Calculated properties

With r²SCAN, we obtain for In2Mg3Rh3 in Pmmm an avg. Bader vol. (Mg) of 5.9 Å³, an avg. Bader vol. (Rh) of 24.7 Å³ and an avg. Bader vol. (In) of 20.8 Å³.

Calculations on B6Co21In2 in Fm-3m with r²SCAN yield a Fermi-level DOS projected onto Co 3d orbitals (per eV per Co atom) of 0.99, a Fermi-level DOS projected onto In 5s orbitals (per eV per In atom) of 0.056, a Fermi-level DOS projected onto In 5p orbitals (per eV per In atom) of 0.21 and a Fermi-level DOS projected onto B 2p orbitals (per eV per B atom) of 0.26.

Calculations on ordered Ge0.125Si0.875O2 in P3121 with r²SCAN yield a linear pressure coefficient of E_g of 72.8 meV/GPa, a theoretical V(dE_g/dV) of -2.95 eV and a bulk modulus of elasticity of 40.6 GPa.

With r²SCAN+U shifted to the HSE06 gap, we obtain for Ga2MnO4 in Fd-3m a direct absorption onset at α = 10 μm⁻¹ of 5.78 eV, an α_direct at λ = 589 nm of 0.00 per μm and a theoretical maximum power conversion efficiency of a 0.5 μm thick solar cell from direct absorption of 2.2 %.

Calculations on Cu6NiPt in P4/mmm with r²SCAN yield a Drude plasma frequency of 6.10 eV, an rms Fermi velocity ⟨v_F²⟩^(1/2) of 6.21 ×10⁵ m/s, a product of electrical resistivity ρ and carrier mean free path λ of 8.85 ×10⁻¹⁶ Ω m², a lowest Drude plasma frequency of 6.08 eV, a ħω_p (max) of 6.13 eV and a resistivity–mean free path product along the best axis of 8.53 ×10⁻¹⁶ Ω m².

With r²SCAN+rVV10, we obtain for As2CaIn2 in P63/mmc an avg. Bader vol. (Ca) of 14.2 Å³, an avg. Bader vol. (In) of 26.0 Å³ and an avg. Bader vol. (As) of 33.0 Å³.

With r²SCAN, we obtain for HfNi5P in P4/mmm a real part of the dielectric function at 633 nm of 5.5 and an optical dielectric constant (imaginary part, 633 nm) of 26.

With r²SCAN, we obtain for BaGa2Zn2 in I4/mmm a Fermi-level DOS projected onto Ba 5d orbitals (per eV per Ba atom) of 0.66, a Fermi-level DOS projected onto Zn 3d orbitals (per eV per Zn atom) of 0.013, a Fermi-level DOS projected onto Ga 4s orbitals (per eV per Ga atom) of 0.053 and a Fermi-level DOS projected onto Ga 4p orbitals (per eV per Ga atom) of 0.49.

Calculations on F6PbRa2 in Immm with r²SCAN shifted to the HSE06 gap + SOC yield a direct absorption onset at α = 1 μm⁻¹ of 6.24 eV, a theoretical offset of the absorption onset above the band gap of 0.44 eV, a direct absorption onset at α = 10 μm⁻¹ of 6.24 eV, an α_direct at λ = 589 nm of 0.00 per μm and a theoretical maximum power conversion efficiency of a 0.5 μm thick solar cell from direct absorption of 0.0 %.

Calculations on InNi3Te2 in I4/mmm with r²SCAN yield an electric field gradient (EFG) V_zz at indium nuclei of 28.6 ×10²¹ V/m², a (V_xx − V_yy)/V_zz at the In site of 0.00, a magnitude of the In quadrupole coupling constant of 535 MHz, an In NQR frequency ν_NQR (highest line) of 89.1 MHz, an electric field gradient (EFG) V_zz at tellurium nuclei of -1.25 ×10²¹ V/m² and a (V_xx − V_yy)/V_zz at the Te site of 0.00.

With r²SCAN, we obtain for alpha-Bi2O11Ti4 a number of electrons in occupied 6s states per Bi atom of 1.7, a band center ε_6s − E_VBM of occupied Bi states of -8.13 eV, a number of electrons in occupied 6p states per Bi atom of 1.3, a band center ε_6p − E_VBM of occupied Bi states of -3.38 eV, a number of electrons in occupied 3d states per Ti atom of 1.9 and a band center ε_3d − E_VBM of occupied Ti states of -3.42 eV.

Calculations on Cs2ZnI4 in Pnma with r²SCAN+rVV10 yield a bulk modulus K of 12 GPa.

Calculations on Ca3Ga3Pt2 in Cmcm with r²SCAN yield a hyperbolic window width of 0.00 eV and an absorptive part ε_2 of the interband dielectric function averaged from 800 to 2500 nm of 38.

With r²SCAN, we obtain for LaPt5 in P6/mmm an electric field gradient (EFG) V_zz at lanthanum nuclei of 14.6 ×10²¹ V/m², a (V_xx − V_yy)/V_zz at the La site of 0.00, a magnitude of the La quadrupole coupling constant of 72.9 MHz and a La NQR frequency ν_NQR (highest line) of 15.6 MHz.

With r²SCAN+rVV10, we obtain for AuBa4Ga in P4/mmm a μ_0M of 0.046 T and a spin polarisation P(E_F) of -24 %.

With r²SCAN, we obtain for Sc8Zn in I4/mmm an avg. Bader vol. (Sc) of 21.2 Å³ and an avg. Bader vol. (Zn) of 33.9 Å³.